Calculations on TiRhNi2 (I4/mmm, No. 139) with GGA-PBEsol yield a D(E) averaged from about 0.2 eV below to about 0.2 eV above EF of 1.121 states/eV per atom, a Fermi velocity averaged over the Fermi surface of 1.885 10⁵ m/s, a spin polarization near EF of -31.23 %, a modulus of rigidity (Hill average) of 98.14 GPa, a Young's modulus (Voigt–Reuss–Hill average) of 256.8 GPa and an elastic constant C11 of 306.8 GPa.
Calculations on Zr2AuAg (I4/mmm, No. 139) (keeping the Zr2AuZn lattice) with GGA-PBEsol yield an electrical resistivity at 300 K of 18.7 uOhm cm.
With GGA-PBEsol, we obtain for Al4N3P (I-42m) (remark: without LO-TO splitting) an ω_max(Γ) of 656 cm^-1.
Calculations on MgAu2F8 (C2/m, No. 12) with LDA yield an enthalpy of formation of -1.79 eV/atom.